Computed values

crystal & space group & case & theory & remark & result \\
\hline
hexagonal Ti & P6₃/mmc, #194 & diffusion of interstitial nitrogen, fast-diffusion direction, parallel to the (001) plane & r2SCAN+rVV10 + harmonic transition-state theory on rescaled r2SCAN geometries and vibrations & the same calculation in r2SCAN missed its lab check on diffusivities & base-10 logarithm of the diffusivity D (m²/s) at 100 °C -39.5; base-10 logarithm of the diffusivity D (m²/s) at 400 °C -24.4; base-10 logarithm of the diffusivity D (m²/s) at 800 °C -17.3; diffusion Ea (local Arrhenius slope, 400 °C) 2.51 eV; log₁₀ of the diffusivity prefactor in m²/s at 400 °C -5.6 \\
cubic diamond (C) & - & substitutional bismuth atom, neutral charge state, 1 unpaired electron, defect concentration 1 × 10²⁰ cm⁻³ & HSE06 (partly with r2SCAN force constants) + T-matrix and Boltzmann transport & the same calculation in r2SCAN missed its lab check; leaves out scattering by the defect's spin or reorientation; from a small supercell, whose images affect the defect strongly & ⟨τph-def⁻¹⟩ at 4 THz 1800 ns⁻¹; ⟨τph-def⁻¹⟩ at 6 THz 52 ns⁻¹; ⟨τph-def⁻¹⟩ at 8 THz 46 ns⁻¹; ⟨τph-def⁻¹⟩ at 12 THz 80 ns⁻¹; ⟨τph-def⁻¹⟩ at 16 THz 130 ns⁻¹; ⟨τph-def⁻¹⟩ at 24 THz 130 ns⁻¹ \\
AlN & - & pair made of a magnesium-for-aluminum substitution and an interstitial hydrogen atom, charge 0, Cs symmetry, local vibrational mode: the 3rd highest of 3, a bend or wag of H across its bond to N & HSE06 at r2SCAN's lattice & - & harm. freq. 1016 cm-1 \\
hexagonal La2O3 & P-3m1 & N on O's site, net spin 1 μB at charge +2 and 0 μB at charge +1 & r2SCAN meta-GGA & one charge is never the lowest (negative U); such values missed their lab check & relaxation energy in charge state +2, from the equilibrium geometry of charge state +1 1.17 eV; SHR in charge state +2, from the geometry of charge state +1 38; effective harmonic phonon energy of the q = +2 potential energy curve in the +2/+1 configuration coordinate diagram 26 meV; relaxation energy in charge state +1, from the equilibrium geometry of charge state +2 1.16 eV; SHR in charge state +1, from the geometry of charge state +2 41; effective harmonic phonon energy of the q = +1 potential energy curve in the +2/+1 configuration coordinate diagram 24 meV \\
the aqueous cleavage of the Si-H bond of Si-H at a corner of a ten-atom cage cut from silicon and capped with H, as on a (111) face (a cluster model of silicon) by F⁻ with NH4⁺ & - & 3 further explicit waters, etchant at 1 mol/L, its parts already together, associative path & PBE0-D3(BJ)/SMD//B3LYP-D4 & this method missed its lab check; the change with temperature is unreliable & log10(k_Eyring/s⁻¹) per bond at 80 °C with 1 mol/L pre-associated etchant -7.1 \\
In-Ga-O in the amorphous phase (In:Ga at. ratio 1:5) & - & Ga atom (bonded to 4 O at 1.81 to 1.89 Å) (the higher in coupling of 2 such), pristine, quenched model 3 & r2SCAN meta-GGA & such values missed their lab check; a learned potential made the glass & ⁷¹Ga quadrupolar coupling constant C_Q -17.5 MHz; η (EFG) 0.45 \\
pristine InAs (110) facet & - & C atom (in C2H5; bonded to 2 H and C, and to In of the surface) of the adsorbed product of the step ZnEt2 → ZnEt* + Et*, 0.64 nm⁻² coverage & PBEsol ΔSCF on r2SCAN+rVV10 geometries & not checked against measurements; the product may have lower forms & C 1s chemical shift with respect to C bonded to 3 H and C in diethylzinc vapor -2.31 eV \\
H atom in an interstitial position near the boundary between orthorhombic HfO₂(100) and amorphous Al₂O₃ & - & o-HfO₂, d = 6.3 Å from interface 2, coordinated by 1 O for q = +1 and by 2 Hf for q = -1 & TASK & one site in one model; a metastable level in HSE06; the H stays a proton, with its electrons on the stack's own atoms; its depth differs with its charge; the same calculation in HSE06 missed its lab check & (+1/0) charge transition level above the VBM of orthorhombic HfO₂ 5.37 eV \\
In-Zn-O in the amorphous phase (In:Zn at. ratio 5:1) & - & O atom (bonded to 3 In and 1 Zn; 3.46 Å from the defect) at interstitial H (charge -1; as a hydroxyl; nearest metals In at 2.6 Å, In at 2.8 Å, In at 2.8 Å, In at 2.8 Å and In at 2.8 Å) & HSE06 on r2SCAN geometries & such values missed their lab check; a learned potential made the glass; it may ionize in a larger cell; metals trap two of the electrons, and in HSE06 such forms are almost never as stable as charge +1; includes a lasting rearrangement of the glass & C_Q(¹⁷O) 3.61 MHz \\
cubic BAs & F4̄3m, #216 & interstitial tungsten atom, defect conc. 1E20/cm³, charge 0 & r2SCAN + T-matrix and Boltzmann transport & this method missed its lab check; rough, as a distortion around the defect is nearly unstable & 300 K lattice thermal conductivity with phonon MFPs boundary-limited to 20 nm 13.0 W m-1 K-1; 300 K lattice thermal conductivity with phonon MFPs boundary-limited to 100 nm 23.7 W m-1 K-1; 300 K lattice thermal conductivity with phonon MFPs boundary-limited to 1000 nm 34.8 W m-1 K-1 \\
Ga-Zn-O in the amorphous phase (Ga:Zn at. ratio 1:1) & - & Ga atom (bonded to 4 O at 1.83 to 1.85 Å), pristine, quenched model 8 & HSE06 on r2SCAN geometries & such values missed their lab check; a learned potential made the glass & ⁷¹Ga quadrupolar coupling constant C_Q -8.4 MHz \\
reaction Hf(N(CH3)2)3(Cp)* → Hf(CH3NCH2)(N(CH3)2)2(Cp)* + H* on Si-terminated HfSi(210) (axes b < c < a) & - & - & harmonic transition-state theory on RPBE//rev-vdW-DF2 & DFT didn't follow the whole path; the reactant is unbound in this method, so this means little & log10(k1/s⁻¹), forward step, T = 200 °C -2.3; log10(k1/s⁻¹), forward step, T = 300 °C 0.2; log10(k1/s⁻¹), forward step, T = 400 °C 1.9 \\
hexagonal (wurtzite) ZnO(0001), hydroxylated with 5.6 bridging OH per nm² & - & reaction O-ZnCl* + H2O → O-Zn(OH)* + HCl (co-reactant's ligand exchange; following O-H* + ZnCl2 → O-ZnCl* + HCl; the grafted Zn is bonded to one O and one OH of the surface), in-plane supercell area of 1.08 nm² & r2SCAN+rVV10 & not checked against measurements; other bonds change too; the polar slab has an unscreened field; the reference surface relaxed to a lower form; the surface rearranged as it relaxed & reaction energy from separated reactants to separated products 0.94 eV \\
gaseous OCH3 & - & name: methoxy radical & G0W0@ωB97X-D3(BJ)//ωB97X-D3(BJ) & not checked against measurements & electron binding energy of occupied level 1, numbered downward from the highest with degenerate levels taken together 11.0 eV; electron binding energy of occupied level 2, numbered downward from the highest with degenerate levels taken together 11.7 eV; electron binding energy of occupied level 3, numbered downward from the highest with degenerate levels taken together 12.8 eV; electron binding energy of occupied level 4, numbered downward from the highest with degenerate levels taken together 15.1 eV; electron binding energy of occupied level 5, numbered downward from the highest with degenerate levels taken together 15.6 eV; electron binding energy of occupied level 6, numbered downward from the highest with degenerate levels taken together 15.8 eV \\
GaSb & - & rhenium-for-gallium substitution, chemical potentials referenced to the elemental phases & HSE06 hybrid DFT & an unsure finite-size correction; a hybrid suits this metal reservoir poorly; not checked against measurements & defect formation enthalpy with the Fermi energy at midgap 3.46 eV; equilibrium charge state for a mid-gap Fermi level 0.00 e; formation energy E_f of the defect with charge 0 for a Fermi level at the top of the valence band 3.46 eV; formation energy E_f of the defect with charge -1 for a Fermi level at the top of the valence band 4.28 eV \\
Si(001)-(2×1):H surface (termination intact outside the sites involved) & - & band of the rock of CH3 bonded to Ge (2 modes per cell) at the reacting site after the step SiH3CH3(g) → SiH3* + CH3* (at the two atoms of one dimer (bare Ge and bare Ge)), in-plane cell area of 2.4 nm² & r2SCAN+rVV10 & not checked against measurements; the product may have lower forms & infrared intensity per cell for polarization perpendicular to the surface 0.2 km/mol \\
short-circuited Ru(0001)/Pca2_1-HfO₂(111)/Ru(0001) heterostructure & - & 6 cation planes thick, hcp Ru strained to fit the film, abrupt single-domain model, polarization counted from cubic fluorite, with 1/2 O removed and 1/2 F added for each outermost cation at its top interface, at the bottom electrode & RPBE on r2SCAN+rVV10 geometries & the same calculation in r2SCAN+rVV10 missed its lab check; includes any change in the interface's bonding & n-type Schottky barrier for P away from the electrode relative to P toward it -0.25 eV \\
Ge & - & interstitial vanadium atom, at the measured lattice, charge +2, spin 3/2, about Td symmetry, nucleus: V with 10 Ge at 2.58 to 2.86 Å, part of the defect and with the most spin & PBEsol on HSE06 geometries & transition-metal guests' couplings missed their lab check; the orbital term is left out, and may be large & isotropic ⁵¹V hyperfine coupling constant -58.2 MHz; vanadium-51 axial hyperfine parameter b (with A∥ = a + 2b) 0.00 MHz \\
Sn-doped monoclinic Hf₀.₅Zr₀.₅O₂ (P21/c) with 6.25% of cation sites substituted & - & film constrained in plane to the (111) net of the polar phase, biaxially strained by -2%, own lowest-energy orientation, alloy modeled by one Hf₁₅Zr₁₅Sn₂O₆₄ SQS & r2SCAN+rVV10 & the monoclinic phase is strongly distorted & mean BEC of Sn 4.45 e; mean BEC of Hf 5.19 e; mean BEC of Zr 5.28 e; mean BEC of O -2.59 e \\
MgO & - & pair made of a lithium-for-magnesium substitution and a nitrogen-for-oxygen substitution, charge +3, spin 1/2, about Cs symmetry, nucleus: Mg with 6 O at 2.03 to 2.42 Å, 3.23 Å from the atom with the most spin, mean of 2 alike & r2SCAN on HSE06 geometries & - & magnesium-25 quadrupole coupling constant eQV_zz/h 8.10 MHz; local spin population from Voronoi analysis 0.001 electrons \\
B₂H₆ on C-type (bixbyite) In₂O₃(111) after fluorination to 3.4 bridging F per square nanometre & - & not dissociated, surface concentration 0.56E14 cm-2 & HSE06-D3//r2SCAN+rVV10 & not checked against measurements; at best metastable, as a reacted form is lower in r2SCAN+rVV10 & adsorption energy, defined as E(adsorbate/surface) − E(surface) − E(free adsorbate) -0.56 eV \\
aqueous F⁻/NH₄⁺ cleavage of the Ge–Ge bond in GeH(GeH₃)(OH)–GeH₃, a cluster model for germanium & - & extra explicit H2O: 3, etchant: 1 mol/L, preassociated, pathway: direct, no adduct & ωB97M-V/SMD//B3LYP-D4 & this method missed its lab check & ΔG of the reactant complex vs. separated reactants (25 °C) 20.8 kJ mol⁻¹; free energy of activation for step 1 (Ge-Ge bond rupture with Ge-F bond formation) relative to the separate reactants at 25 °C 108.9 kJ mol⁻¹; Gibbs free energy of Int-1 referenced to reactants at infinite separation, after bond cleavage with a new group on the center, T = 25 °C 106.4 kJ mol⁻¹; ΔG(IM2) relative to isolated reactants (bond cleaved, new group on central atom, T = 25 °C) 111.8 kJ mol⁻¹; free energy of the third activated complex (H transfer) relative to the sum of the individual reactant free energies at 25 °C 123.9 kJ mol⁻¹; Gibbs free energy of the product complex relative to the separated reactants at 25 °C 30.9 kJ mol⁻¹ \\
the reaction CoCp(CO)2* → CoCp(CO)* + CO* on Co/Si-terminated CoSi(100) precovered with 15.4 H per nm² & - & 1.56 nm² cell & rev-vdW-DF2 & this method missed its lab check on clean surfaces' barriers; the barrier may be too high, as the path starts above the reactants' lowest state & activation energy from the adsorbed reactant 0.63 eV; Ea,app (from the gas-phase reactant) -0.82 eV; ΔΔE_TS (covered − clean, each vs. gas phase) 1.16 eV \\
cubic Rh & Fm3̄m, #225 & randomly distributed substitutional Ag on Rh sites, 12.0 defects per 100 lattice sites & r2SCAN on PBEsol geometries & - & rough proportion of the projected density of states (PDOS) at the Fermi energy due to rhodium 96 %; rough proportion of the projected density of states (PDOS) at the Fermi energy due to silver 4 % \\
monoclinic HfO2 & P21/c & In on Hf's site next to interstitial H, net spin 1 μB at charge -1 and 0 μB at charge -2, in a metastable form at charge -1 & r2SCAN + one-dimensional multiphonon theory with HSE06 coupling & one charge is never the lowest (negative U); the pair isn't bound at some charges; from an extrapolated curve; such values missed their lab check badly, and real capture can be far faster & electron trapping cross-section at 300 K, direct multiphonon mechanism, trap charge -1 before capture 2.5e-18 cm² \\
a-InGaZnO₄ at a low density of 4.75 g/cm³ & - & O atom (neighbours Ga at 1.81 Å (which has 4 O), Ga at 1.85 Å (4 O), Zn at 1.96 Å (4 O)), pristine, quenched model 5, 1 eV broadening, energies calibrated against the measured ZnO peak & r2SCAN with a full core hole & such values missed their lab check; a learned potential made the glass & O K-edge onset energy (σ = 0.25 Mb) 532.86 eV; center of gravity of the O K-edge absorption from 528 to 548 eV 538.76 eV; position of the 1st of 2 absorption peaks at the O K edge 535.4 eV; E_peak (O K-edge XAS, 2nd of 2 peaks) 538.2 eV \\
the reaction IrCl3* → IrCl2* + Cl* on Ir(111) precovered with 9.7 O per nm² & - & 1.03 nm² cell & optB88-vdW//rev-vdW-DF2 & the same calculation in rev-vdW-DF2 missed its lab check on clean surfaces' barriers; the layer rearranges into a higher form than its reference, and a lower one may exist; the search may have missed a lower arrangement of the layer & activation energy from the adsorbed reactant 0.49 eV; Ea,app (from the gas-phase reactant) -2.15 eV; ΔΔE_TS (covered − clean, each vs. gas phase) 2.06 eV \\
bare (001) face of GaAs with the β-type centered (4×4) reconstruction & - & neutral Te atom on As's site, A = 1.28 nm² per surface cell & rev-vdW-DF2//r2SCAN+rVV10 & r2SCAN+rVV10 missed its lab check; may include the trapping of the dopant's carrier & segregation energy from the eighth atomic layer to the top atomic layer (negative if favourable) -0.54 eV; segregation energy from the eighth atomic layer to the second atomic layer (a fourfold site next to two anions) (negative if favourable) -0.27 eV; segregation energy from the eighth atomic layer to the second atomic layer (a threefold site next to one anion) (negative if favourable) -0.90 eV; E_seg(8→4) (negative = favourable) -0.36 eV; ΔE_seg from layer 8 to layer 6 (negative values favour segregation) -0.12 eV \\
rutile GeO₂ & P4₂/mnm, #136 & yttrium-for-germanium substitution, charge 0, spin 1/2, about Cs symmetry, nucleus: Ge with 6 O at 1.88 to 1.91 Å, 4.28 Å from the atom with the most spin, mean of 2 alike & DD-PBE0 on HSE06 geometries & - & ⁷³Ge quadrupolar coupling constant 16.3 MHz; local spin population from Voronoi analysis 0.000 electrons \\
hydroxyl-covered (0001) face of alpha-Al₂O₃ bearing 15.3 bridged OH groups per square nanometre & - & O atom (in C4H10O2Sb; bonded to C and Sb; accepting an H bond from O; one of 2 alike) of the adsorbed product of the step O-H* + Sb(OEt)3 → O-Sb(OEt)2* + EtOH, 0.73 nm⁻² coverage & r2SCAN+rVV10 & the product may have lower forms & d(O–C) 1.43 Å; d(O–Sb) 2.01 Å; d(H···A) of the H-bond accepted from O 1.76 Å; height above the topmost non-hydrogen atom of the adsorbate-free surface 2.3 Å \\
GaN & - & osmium-for-gallium substitution, charge +3, spin 1, about C3v symmetry, nucleus: Os with 4 N at 1.86 to 1.88 Å, part of the defect and with the most spin & DD-PBE0 on HSE06 geometries & transition-metal guests' couplings missed their lab check; the orbital term is left out, and may be large; the isotropic part lacks core polarization & axial part b of the ¹⁸⁹Os hyperfine interaction (A∥ = a_iso + 2b) 5.46 MHz \\
Si3N4 & - & recoiling Si atom, β-Si3N4 structure, bonded to 4 N, 182-atom cell at 0 K, kicked about 3° off [0001], 31° from pointing at a bonded neighbour, on a line that passes 0.1 Å from the Si atom 2.9 Å ahead & r2SCAN molecular dynamics & not checked against measurements; from the kinematics of one head-on collision with a free atom & kinematic threshold energy Eth of incident H ions for any lasting lattice damage 762 eV; kinematic threshold energy Eth of incident He ions for any lasting lattice damage 234 eV; kinematic threshold energy Eth of incident B ions for any lasting lattice damage 127 eV; kinematic threshold energy Eth of incident F ions for any lasting lattice damage 106 eV; kinematic threshold energy Eth of incident Ar ions for any lasting lattice damage 105 eV; kinematic threshold energy Eth of incident As ions for any lasting lattice damage 129 eV \\